crystal & symmetry & theory & mean hole mass [mₑ] \\
\hline
hexagonal La2O2S & P-3m1 & r2SCAN, averaged at 300 K & 1.81 \\
Tl4V2O7 & R-3m & r2SCAN+rVV10, averaged at 300 K & 0.57 \\
cubic Fe7GaN8 & F-43m & r2SCAN, averaged at 300 K & 1.54 \\
ZnAs2O4 & P21/c & r2SCAN, averaged at 300 K & 3.63 \\